Task: estimate the r²SCAN+D3(BJ) result for HfSnS3Te (P3m1).
Answer: volume per atom 25.1 Å³/atom

Task: estimate the LDA result for ScAlN2 (P-4m2) (at 3 GPa).
Answer: volume per atom 11.8 Å³/atom